Calculated properties

HSE06-D3(BJ)//r2SCAN+rVV10 with a ωB97M-V cluster correction run on amorphous SiO2 surface with 1.4 free OH/nm², etch step (*O)3Si(OH) + HCl(g) → (*O)2SiCl(OH) + *OH (HCl breaking the Si-O back bond), four-coordinate Si site, Si-O = 1.62/1.64/1.64/1.66 Å in the initial state, 1.66 Å bond dissociates, 1.45 nm² periodic cell (remark: not checked against measurements; one patch of a glass that a learned potential made; one site of one small amorphous model; the surface is metastable, as it has a lower form) finished: adsorption energy of the pre-reaction complex (negative if exothermic) = -0.42 eV
HSE06-D3(BJ)//r2SCAN+rVV10 run on Si(100)(2×1)-H, one H atop each dimer atom, etch step Cl2(g) → Cl (on a further Si) + Cl (on the site's own Si and its neighbour Si), with the surface's Si-Si (the named bond) parted (the first reaction of Cl2 near the Si-Si dimer bond of (*Si)2(*SiH)SiCl), 1.18 nm² supercell (remark: not checked against measurements) finished: adsorption energy of the unreacted molecule (negative = exothermic) = -0.30 eV, reaction energy relative to the separated reactants = -1.59 eV